We ran transition-state theory on HSE06-D3(BJ)//r²SCAN+rVV10 on the reaction O-H* + InEt3 → O-InEt2* + C2H6 (first ligand exchange) on hydroxylated rutile SnO2(110) with 4.7 terminal OH and 4.7 bridging OH per nm² (1.29 nm² simulation cell) (remark: r2SCAN+rVV10 missed its lab check on barriers; a lower path may exist; charge probably enters the slab's conduction band, so it's sensitive to the k-mesh and method; other bonds change too; sensitive to the slab's thickness) and found that its log10 of the rate constant of crossing the barrier in s⁻¹ (from the adsorbed state, 100 °C) is 10.0, its log10 of the rate constant of crossing the barrier in s⁻¹ (from the adsorbed state, 200 °C) is 10.6, its log10 of the rate constant of crossing the barrier in s⁻¹ (from the adsorbed state, 300 °C) is 11.0 and its log10 of the rate constant of crossing the barrier in s⁻¹ (from the adsorbed state, 400 °C) is 11.2. When the reaction Zr-O-H* + Zr(NMe2)4 → Zr-O-Zr(NMe2)3* + HNMe2 (next cycle's ligand exchange; following O-H* + ZrCl4 → O-ZrCl3* + HCl and then O-ZrCl3* + H2O → O-ZrCl2(OH)* + HCl and then O-ZrCl2(OH)* + H2O → O-ZrCl(OH)2* + HCl and then O-ZrCl(OH)2* + H2O → O-Zr(OH)3* + HCl; the grafted Zr is bonded to one O and one OH of the surface) on low-cristobalite SiO2(101) carrying 4.9 single (Q³) SiOH groups per 100 Å² (computational cell spanning 1.63 nm^2) is calculated with transition-state theory on r²SCAN+rVV10 (remark: this method missed its lab check on barriers; the products lie above the transition state), the log10 of the rate constant of crossing the barrier in s⁻¹ (from the adsorbed state, 100 °C) is 10.7, the log10 of the rate constant of crossing the barrier in s⁻¹ (from the adsorbed state, 200 °C) is 11.0, the log10 of the rate constant of crossing the barrier in s⁻¹ (from the adsorbed state, 300 °C) is 11.2 and the log10 of the rate constant of crossing the barrier in s⁻¹ (from the adsorbed state, 400 °C) is 11.3. We ran transition-state theory on rev-vdW-DF2//r²SCAN+rVV10 on the reaction O-H* + WF6 → O-WF5* + HF (first ligand exchange) on AlN(10-10) with Al-OH and N-H surface groups, one on each top Al and N atom (0.93 nm² simulation cell) (remark: r2SCAN+rVV10 missed its lab check on barriers; other bonds change too; the products lie above the transition state) and found that its log10 of the rate constant of crossing the barrier in s⁻¹ (from the adsorbed state, 100 °C) is 9.3, its log10 of the rate constant of crossing the barrier in s⁻¹ (from the adsorbed state, 200 °C) is 10.2, its log10 of the rate constant of crossing the barrier in s⁻¹ (from the adsorbed state, 300 °C) is 10.7 and its log10 of the rate constant of crossing the barrier in s⁻¹ (from the adsorbed state, 400 °C) is 11.1. When the reaction Si-H* + Cu(hfac)2 → Si-Cu(hfac)* + Hhfac (ligand exchange on a hydrogen-ended surface) on H-covered Si(100)-(2×1) at 1 ML (one H per dimer atom) (1.18 nm² simulation cell) is calculated with transition-state theory on rev-vdW-DF2//r²SCAN+rVV10 (remark: not checked against measurements; crowded by its periodic images), the log10 of the rate constant of crossing the barrier in s⁻¹ (from the adsorbed state, 100 °C) is 0.6, the log10 of the rate constant of crossing the barrier in s⁻¹ (from the adsorbed state, 200 °C) is 3.2, the log10 of the rate constant of crossing the barrier in s⁻¹ (from the adsorbed state, 300 °C) is 5.0 and the log10 of the rate constant of crossing the barrier in s⁻¹ (from the adsorbed state, 400 °C) is 6.2.